{"compound": "TiAl3-type Pd3In", "space_group": "I4/mmm", "system": "Ag substituting for Pd (site 1 of 2), 1 in 24", "method": "DFT (PBEsol)", "substitution energy [eV]": 0.15}
{"compound": "Ti5Nb3CN7", "space_group": "Cm", "system": "Zr substituting for Ti (site 3 of 4), 1 in 10", "method": "DFT (PBEsol)", "substitution energy [eV]": 0.23}